First-principles data

Compound & Symmetry & Functional & Atomic volume [Å^3/atom] \\
\hline
HgF$_{2}$·H$_{2}$O & P2$_{1}$/c & r2SCAN+rVV10 & 10 \\
NbVO$_{5}$ & Pnma & r²SCAN & 16 \\
InSi$_{32}$Sb$_{8}$ & R$\bar{3}$m & r²SCAN & 24 \\
CsPtGa$_{4}$Ge$_{2}$ & P4/mmm & r2SCAN+rVV10 & 23 \\